KCs4CuO2Se (space group #123)
functional: GGA-PBEsol
remark: without LO-TO splitting
highest phonon wavenumber at q = 0 (without LO–TO splitting): 618 cm-1